DFT results

According to vdW-DF-cx, a (001) slab of SrCo₄Ge₆ (strontium cobalt germanide) (slab thickness of about 8 Å, indexed in the ordered cell, Ge atoms nearest the surface replaced with Sn) has a DOS near EF (about ±0.2 eV) of 0.532 states/eV per atom.
According to mBEEF, a (112̄0)-oriented surface of YHfP₂ (yttrium hafnium phosphide) (R3̄m) (thickness t = 3.8 Å) (remark: doubtful) has a DOS near EF (about ±0.2 eV) of 0.485 states/eV per atom.
At the HSE06 hybrid DFT level, a (101̄0)-oriented surface of PdPtGe (palladium platinum germanide) (P6₃mc) (thickness t = 10.6 Å) shows a DOS near EF (about ±0.2 eV) of 0.362 states/eV per atom.
According to OFR2, a (1 1 0)-oriented surface of ScHfN₂ (scandium hafnium nitride) (P4/mmm) (thickness t = 11.2 Å) has a DOS near EF (about ±0.2 eV) of 0.276 states/eV per atom.
According to AM05, a (1 0 1)-oriented surface of intermetallic Ta₂Ru₃Al (P4/mmm) (thickness t = 5.9 Å) has a DOS near EF (about ±0.2 eV) of 0.789 states/eV per atom.
According to DFT (PBEsol), a (1 0 1)-oriented surface of intermetallic YAu₄Sn (P4/mmm) (thickness t = 13.5 Å) has a DOS near EF (about ±0.2 eV) of 0.386 states/eV per atom.
At the DFT (PBEsol) level, a (0 1 0)-oriented surface of intermetallic Au₄CuGa (Cmmm) (thickness t = 16.3 Å) shows a DOS near EF (about ±0.2 eV) of 0.276 states/eV per atom.
At the HSE06 hybrid DFT level, a (101̄0) slab of intermetallic Mg₃Ir₂PdIn₃ (slab thickness of about 13 Å, indexed in the ordered cell, In atoms nearest the surface replaced with Hg) shows a DOS near EF (about ±0.2 eV) of 0.357 states/eV per atom.
At the r2SCAN+SOC level, Y₂InN (yttrium indium nitride) (Cmcm) shows a DOS near EF (about ±0.2 eV) of 0.674 states/eV per atom.
According to HISS, the (100) surface of Pd4Sn (Fdd2) (7.2 Å film) (remark: doubtful: the cells may differ in a second way, such as a distortion that only some of them made, so their differences needn't come from the stated change) has a DOS near EF (about ±0.2 eV) of 0.248 states/eV per atom.
At the optB86b-vdW level, a (112̄0)-oriented surface of intermetallic RuRh₂ (P3̄m1) (thickness t = 5.3 Å) (remark: doubtful) shows a DOS near EF (about ±0.2 eV) of 1.742 states/eV per atom.
According to DFT (PBEsol), the (11-20) surface of Ta2NbCN2 (P3m1) (7.4 Å film) has a DOS near EF (about ±0.2 eV) of 0.579 states/eV per atom.
At the PBEsol+SOC level, the (100) surface of BaPt2Al2 (P4/nmm) (4.4 Å film) shows a DOS near EF (about ±0.2 eV) of 0.420 states/eV per atom.
According to DFT (PBEsol), a (110) slab of La₂AuGe (lanthanum gold germanide) (slab thickness of about 10 Å, indexed in the ordered cell, La atoms nearest the surface replaced with Lu) has a DOS near EF (about ±0.2 eV) of 0.910 states/eV per atom.
According to DFT (PBEsol), a (1 0 0)-oriented surface of MgLaAgSi₂ (magnesium lanthanum silver silicide) (I4̄m2) (thickness t = 8.5 Å) has a DOS near EF (about ±0.2 eV) of 0.601 states/eV per atom.
According to DFT (PBEsol), a (110) slab of intermetallic Ta₂AuAl (thickness of about 8 Å, with substitution of the outermost Al by Sn) has a DOS near EF (about ±0.2 eV) of 0.579 states/eV per atom.
According to DFT (PBEsol), a (101̄0)-oriented surface of ZrNi₂Si (zirconium nickel silicide) (P6₃/mmc) (thickness t = 3.4 Å) has a DOS near EF (about ±0.2 eV) of 0.819 states/eV per atom.
At the HSE06 hybrid DFT level, ScCrAs₂ (scandium chromium arsenide) (R3̄m) shows a DOS near EF (about ±0.2 eV) of 0.082 states/eV per atom, a spin polarization ratio near the Fermi energy of -24.28 % and a maximum spin magnetic moment on a single atom of 3.173 μB.
At the r2SCAN+rVV10 level, intermetallic Fe₂CoNi₃ (Cmmm) shows a DOS near EF (about ±0.2 eV) of 0.505 states/eV per atom, a spin polarization ratio near the Fermi energy of -48.18 % and a maximum spin magnetic moment on a single atom of 3.054 μB.
According to r2SCAN+D3(BJ)+SOC, YSc₂N (yttrium scandium nitride) (R3̄m) has a DOS near EF (about ±0.2 eV) of 1.151 states/eV per atom and a mean magnitude of the group velocity on the Fermi surface of 1.922 10⁵ m/s.
According to r2SCAN meta-GGA, a (1 0 0)-oriented surface of HfVGe (hafnium vanadium germanide) (P4/nmm) (thickness t = 3.7 Å) has a DOS near EF (about ±0.2 eV) of 1.057 states/eV per atom.
At the HSE06 hybrid DFT level, a (112̄0)-oriented surface of intermetallic ZrCuSn (P6̄m2) (thickness t = 4.4 Å) shows a DOS near EF (about ±0.2 eV) of 0.543 states/eV per atom.
At the DFT (PBEsol) level, a (101̄0)-oriented surface of intermetallic Mg₂MnNi₃ (P6₃/mmc) (thickness t = 12.7 Å) shows a DOS near EF (about ±0.2 eV) of 0.708 states/eV per atom, a spin polarization ratio near the Fermi energy of 9.44 % and a maximum spin magnetic moment on a single atom of 2.951 μB.
At the DFT (PBEsol) level, the (11-20) surface of TaMoN (R3m) (5.9 Å film) (remark: doubtful: the cell's symmetry or starting geometry may have kept it from a lower structure) shows a DOS near EF (about ±0.2 eV) of 0.831 states/eV per atom.
At the HSE06 hybrid DFT level, a (1 1 0)-oriented surface of intermetallic Y₃Ru₂Zn (P4/mmm) (thickness t = 7.2 Å) shows a DOS near EF (about ±0.2 eV) of 0.697 states/eV per atom.
According to HSE06 hybrid DFT, a (1 1 0)-oriented surface of intermetallic LaPdIn₄ (Cmcm) (thickness t = 13.2 Å) has a DOS near EF (about ±0.2 eV) of 0.350 states/eV per atom.
At the DFT (PBEsol) level, intermetallic Mg₄GaSn₅ (P4/mmm) shows a DOS near EF (about ±0.2 eV) of 0.423 states/eV per atom.
According to GAM, a (101̄0)-oriented surface of Mn₂Co₃Ge (manganese cobalt germanide) (P3̄m1) (thickness t = 10.4 Å) has a DOS near EF (about ±0.2 eV) of 0.862 states/eV per atom, a spin polarization ratio near the Fermi energy of -27.63 % and a maximum spin magnetic moment on a single atom of 3.871 μB.
According to DFT (PBEsol), the (110) surface of Rh3Cu4 (I4/mmm) (5.7 Å film) has a DOS near EF (about ±0.2 eV) of 1.463 states/eV per atom.
At the r2SCAN+D3(BJ) level, a (0 0 1)-oriented surface of SrLa₄Se₅ (strontium lanthanum selenide) (I4/mmm) (thickness t = 15.1 Å) shows a DOS near EF (about ±0.2 eV) of 0.422 states/eV per atom.
According to r2SCAN+SOC, a (1 0 1)-oriented surface of intermetallic Nb₅VW₄ (P4/mmm) (thickness t = 9.4 Å) has a DOS near EF (about ±0.2 eV) of 0.902 states/eV per atom.
At the HISS level, a (112̄0)-oriented surface of intermetallic IrCo₂ (P6̄m2) (thickness t = 3.9 Å) (remark: not the ground state) shows a DOS near EF (about ±0.2 eV) of 0.182 states/eV per atom.